First-principles data

[DFT-LDA] (110) monoclinic Y₂Sc₂AlN₅ surface (space group C2/m, monoclinic), 12.1 Å film: CBM depth below vacuum = 2.53 eV
[r²SCAN+D3(BJ)] HfO2 (space group Pbcn), (100) surface, 9.8 Å film: CBM depth below vacuum = 3.09 eV; vs observed: HfO2 (phase not stated): electron affinity = 2.7 eV
[WC] Cd2ZnSeTe2 (space group Cmc21), (010) surface, 11.4 Å film: CBM depth below vacuum = 4.07 eV
[r2SCAN meta-GGA] (112̄0) rhombohedral HfAuN surface (space group R3̄m, rhombohedral), 10.5 Å film: CBM depth below vacuum = 3.80 eV